DFT (r2SCAN) predicts that YScCuAg [P4mm] has a states at the Fermi level per eV per atom of its element (Y 4d) of 0.77, a states at the Fermi level per eV per atom of its element (Sc 3d) of 0.84, a states at the Fermi level per eV per atom of its element (Cu 3d) of 0.099 and a states at the Fermi level per eV per atom of its element (Ag 4d) of 0.045.

DFT (r2SCAN) predicts that TaCrPt14 [P4/mmm] has a states at Fermi level with spin-orbit coupling of 0.96 per eV per atom and a cohesive energy with spin-orbit coupling of 5.49 eV/atom.